L12 ScIn3, (111) face, slab thickness = 5.1 Å | DFT-PBEsol (remark: doubtful) | density of states within about 0.2 eV of the Fermi level: 0.988 states/eV per atom
WMoS3Se (Cm, No. 8) | PBE0@PBE | calculated widest gap near the Fermi level: 1.876 eV | calculated gap between filled and empty levels: 1.876 eV
HgZnS2 (P3m1, No. 156), neutral antisite mercury on the zinc sublattice (site 2 of 3), supercell size: 36 atoms, reference: pure elements | DFT (LDA) (remark: doubtful: it includes the strain energy of another functional's geometry) | defect formation energy: 0.82 eV
In2Te3 (Immm, No. 71), neutral tellurium vacancy (site 4 of 4), 30 atoms/cell | DFT-PBE | density of states within about 0.4 eV of the Fermi level: 0.438 states/eV per atom
HfSnSe2Te2 (P2/m) | rVV10 | lattice constant a: 6.973 Å | lattice constant b: 3.883 Å | lattice constant c: 7.216 Å | density: 6.423 g/cm³ | mean distance to the nearest neighbour: 2.825 Å | β of the conventional cell: 110.0 °
SnSi7C8 (Cm), neutral C vacancy (site 1 of 8), 32-atom cell, from the pure elements | DFT-PBEsol (remark: doubtful: the cell, or its vacuum, may be too small for this result) | defect formation energy: 2.67 eV
MgHgS2 (P-4m2, No. 115), substitutional zinc impurity at the mercury site, 1 out of 8 | DFT-PBE | lattice constant a: 4.129 Å | lattice constant c: 5.729 Å | mean distance from the doped site to its 4 nearest neighbours: 2.382 Å | change in volume per atom: -1.795 %
cubic BaZrO3 | PBE+rVV10L+U | calculated band gap: 3.19 eV [experiment: band gap 5.3 eV (cubic perovskite)]
CsNaF2 (R-3m, No. 166), (11-20) face, slab thickness = 7.6 Å | DFT-PBEsol | ionization potential: 5.41 eV
WMo2 (Fmmm, No. 69), (010) face, slab thickness = 9.0 Å | DFT-PBE | mean distance to the nearest neighbour: 2.679 Å | distance between the film's outermost nuclei: 6.591 Å | shortest distance between two atoms: 2.675 Å
Zr5CuPb3 (P6_3/mcm, No. 193) | DFT-PBE | density of states within about 0.4 eV of the Fermi level: 0.788 states/eV per atom
TiWAl4 (Amm2) | PET-OMat-S (machine-learned potential) | volume: 15.5 Å³ per atom
CrNi3 (P-6m2, No. 187) | DFT-PBEsol | net moment: 0.19 μB per atom
Cs3TaO8 (I-42m, No. 121), substitutional chlorine impurity at the oxygen site (site 1 of 2), 1 out of 16 | PBE0@PBE | calculated gap between filled and empty levels: 3.520 eV | net spin moment of the cell: 1 μB | largest spin moment on one atom: 0.308 μB
WTe2 (Pmn2_1, No. 31), sheet, 1L | DFT (LDA) (remark: doubtful: it includes the strain energy of another functional's geometry) | energy of formation: -0.06 eV per atom
stishovite (SiO2) (P42/mnm), neutral Si vacancy, 24-atom cell, Si-rich | MACE-MPA-0 (machine-learned potential) | defect formation energy: 13.46 eV